First-principles data

DFT-r2SCAN gives TaOsTe₄ (Pmn2₁) (structure optimized with r2SCAN, axes chosen so that c > b > a) (remark: without dispersion, so weakly bound layers or chains may lie too far apart) a ⟨vF⟩ of 2.99 ×10⁵ m/s.